Simulation summary

| Compound | Symmetry | System | Method | Remark | Result | expt. |
|---|---|---|---|---|---|---|
| Ag2S | Fm-3m | - | DFT (PBEsol) | - | mass density 7.291 g/cc; average distance from each atom to its closest neighbor 2.637 Å; a 6.089 Å; closest interatomic contact involving silver 2.637 Å | density = 6.68 g/cm³ (I, hi-argentite, cubic, 873 K), a = 6.269 Å (high argentite, cubic) |
| bilayer strontium ruthenate | #139 | uniaxial strain ∥ [100]: -1% | DFT (PBE) | doubtful | energy relative to the unstrained structure 1.364 meV per atom | - |
| KRbCu2O3 | R-3m | - | DFT (PBE) | - | V/N 25.4 A^3/atom | - |
| V6CN2 | #149 | - | DFT (PBEsol) | - | V/N 10.4 A^3/atom | - |
| lutetium tantalate | #115 | - | DFT (LDA) | doubtful | electron effective mass m* 0.62 m₀ | - |
| PdIn | #221 | (001)-plane biaxial strain: +3% | PET-MAD-S 1.6 (machine-learned potential) | - | V/N 17.7 A^3/atom | - |
| HfSi3O8 | C2 | - | optB88-vdW | - | formation energy from the elements -3.11 eV per atom | - |
| GdH3O3 | P63/m | - | DFT (PBE) | - | a 6.415 Å; lattice parameter c 3.621 Å; mass density 5.359 g/cc; average distance from each atom to its closest neighbor 1.187 Å | a = 6.3, c = 3.61 Å (hexagonal), density = 5.56 g/cm³ |